Calculated properties

When the (010) surface plane of double perovskite UMgSr2O6 is calculated with r2SCAN, the E_surf is 1.09 J m-2.